Nb1 S3 Se3 Ta3 (#6)
functional: DFT-LDA
remark: doubtful: it includes the strain energy of another functional's geometry
mixing enthalpy with respect to Pm Nb4Se3S3 and Pm Ta4Se3S3: -0.280 meV atom⁻¹